Calculated properties

C6CrNb2Ta3 (space group P3m1), Mn replacing Cr, substituted fraction x = 1/4 by optPBE-vdW → density of states within about 0.4 eV of the Fermi level 0.387 states/eV per atom, spin polarisation near the Fermi level 6.23 %, net spin moment of the cell 7.578 μB, largest spin moment on one atom 2.146 μB
AuBa2Cu (space group Pmc21) by HSE → density of states within about 0.4 eV of the Fermi level 0.555 states/eV per atom
Hf3S5Se5Ta2 (space group P3m1) by DFT-LDA → density of states within about 0.4 eV of the Fermi level 0.339 states/eV per atom
Au4Cu3Ni (space group Pmmm), neutral vacant Cu site (next to 8 Au, 2 Cu and 2 Ni), 32-site supercell by HISS → density of states within about 0.4 eV of the Fermi level 0.246 states/eV per atom
C2NbTa (space group P-6m2), Mn replacing Nb, substituted fraction x = 1/8 by DFT-LDA → density of states within about 0.4 eV of the Fermi level 0.423 states/eV per atom, spin polarisation near the Fermi level 3.07 %, net spin moment of the cell 3.227 μB, largest spin moment on one atom 2.811 μB
Al8C3N4 (space group R-3m) by revTPSS → density of states within about 0.4 eV of the Fermi level 0.094 states/eV per atom
Al2Mn (space group Cmcm) by r²SCAN (remark: not the ground state) → density of states within about 0.4 eV of the Fermi level 0.435 states/eV per atom, spin polarisation near the Fermi level -29.69 %, largest spin moment on one atom 2.742 μB
Ti6Ge2Si (space group P31m), As substituting for Si, 1 in 6 by HSE → density of states within about 0.4 eV of the Fermi level 0.419 states/eV per atom
Sc2Se (space group P63/mmc), S replacing Se, substituted fraction x = 1/8 by r²SCAN → density of states within about 0.4 eV of the Fermi level 1.263 states/eV per atom
KNaCuS2 (space group Cmc21) by AM05 → density of states within about 0.4 eV of the Fermi level 0.389 states/eV per atom
AlGa3In4Se8 (space group P-42m) by DFT-LDA → density of states within about 0.4 eV of the Fermi level 0.148 states/eV per atom
Mo6NbTi (space group Amm2), neutral Ti-on-Nb antisite defect, 32-site supercell by GGA-PBEsol → density of states within about 0.4 eV of the Fermi level 0.663 states/eV per atom
CaCu2Zr (space group P4/mmm), neutral Cu-on-Zr antisite defect, 32-site supercell by DFT-LDA → density of states within about 0.4 eV of the Fermi level 0.783 states/eV per atom
A15 Mo3Pt (space group Pm-3n), Ga replacing Pt, substituted fraction x = 1/8 by r2SCAN+SOC → density of states within about 0.4 eV of the Fermi level 0.903 states/eV per atom
Ga3La2Pt4Sc (space group P-4m2), neutral vacant Pt site (site 3 of 3), 30-site supercell by HSE → density of states within about 0.4 eV of the Fermi level 0.551 states/eV per atom
CaSb3 (space group C2/m), neutral vacant Ca site, 32-site supercell by HSE → density of states within about 0.4 eV of the Fermi level 0.221 states/eV per atom
Ag4Cu (space group P4/mmm), Mg replacing Ag (site 5 of 5), 12.5% Mg doping by HSE (remark: doubtful: it relaxed to a cell whose proportions differ from the given one's by over 8%) → density of states within about 0.4 eV of the Fermi level 0.249 states/eV per atom
Mo4S10Ta (space group Cm), neutral vacant S site (site 6 of 10), 30-site supercell by r2SCAN+SOC → density of states within about 0.4 eV of the Fermi level 0.245 states/eV per atom
AgAu4Ba2Ga3 (space group P-4m2), Al replacing Ga (4-fold site), substituted fraction x = 1/12 by r²SCAN → density of states within about 0.4 eV of the Fermi level 0.477 states/eV per atom
AuNi3O (space group Pm-3m) by HSE → density of states within about 0.4 eV of the Fermi level 0.389 states/eV per atom
As3Nb4P3Ta2 (space group P1) by HISS → density of states within about 0.4 eV of the Fermi level 0.122 states/eV per atom
HfNi4Pt (space group F-43m) by r²SCAN → density of states within about 0.4 eV of the Fermi level 1.012 states/eV per atom
TiNb3C3 (space group R3m), neutral C vacancy (site 2 of 3), 28-atom cell by GGA-PBEsol → density of states within about 0.4 eV of the Fermi level 0.476 states/eV per atom
Cr2N5W3 (space group P-6m2), neutral vacant N site (next to 6 W), 40-site supercell by r²SCAN → density of states within about 0.4 eV of the Fermi level 0.642 states/eV per atom